Computed values

| crystal | space group | case | functional | result |
|---|---|---|---|---|
| thortveitite-type indium disilicate | - | at the lattice parameters of In2Ge2O7 | GGA-PBE | average nearest-neighbor distance 1.769 angstrom; mean Si-site bond distance (CN = 4) 1.671 angstrom |
| Hf3VSSe7 | - | nanosheet, at the lattice parameters of Hf3ZrSSe7 | GGA-PBEsol | average nearest-neighbor distance 2.580 angstrom; vertical height h between the lowest and highest atoms 3.158 angstrom; mean V-site bond distance (CN = 6) 2.526 angstrom |
| CdSnO2 | P4mm | on the lattice of PbSnO2 | rev-vdW-DF2 | average nearest-neighbor distance 2.214 angstrom; mean Cd-site bond distance (CN = 4) 2.229 angstrom |
| BaTiO3 | Pm-3m | on the lattice of BaSnO3 | GGA-PBEsol | average nearest-neighbor distance 2.232 angstrom; mean Ti-site bond distance (CN = 6) 2.062 angstrom |